{"compound": "trigonal K3 O8 P2 Sc1", "space_group": "P-3", "method": "r²SCAN", "mean Bader charge (K) [e]": 0.87, "mean Bader charge (Sc) [e]": 2.21, "mean Bader charge (P) [e]": 3.86, "mean Bader charge (O) [e]": -1.57}